Calculated properties

Task: estimate the RPBE//rev-vdW-DF2 result for the reaction CH2CCH(CH2)O* + O* → CH2CH(O)CCH* + OH* on Ir(100) (remark: not checked against measurements).
Answer: ΔE_rxn (species adsorbed separately) -0.25 eV